Simulation summary

ScGaAl2N4 (P-42m) by PBEsol on HSE06 bands + SOC -> direction-averaged μe at 300 K 528.7 cm² V⁻¹ s⁻¹, μn (⊥ c, T = 300 K) 513.0 cm² V⁻¹ s⁻¹, electron mobility μe in the c direction at 300 K 560.1 cm² V⁻¹ s⁻¹, μn (∥ stress, 300 K) 560.1 cm² V⁻¹ s⁻¹, mean electron mobility transverse to the applied stress at 300 K 513.0 cm² V⁻¹ s⁻¹
BeMg2Se3 (Cc, no. 9), lattice fixed to that of Mg2BeS3 by DFT (PBEsol) -> theoretical band gap 2.5 eV